DFT results

At the r2SCAN+rVV10 with HSE06 band edges level, a Pb interstitial in galena (PbS) (space group #225) (at the chemical potential limit most favorable to the defect) (remark: further charges may be stable) shows a formation energy with Fermi level at valence band top (charge +2) of 1.40 eV and a formation energy with Fermi level at valence band top (charge 0) of 2.88 eV. At the r2SCAN with HSE06 band edges level, S-site N in Cu₂HgSiSe₂S₂ (space group #42) (at the chemical potential limit most favorable to the defect) shows a formation energy with Fermi level at valence band top (charge 0) of 3.48 eV and a formation energy with Fermi level at valence band top (charge -1) of 3.52 eV.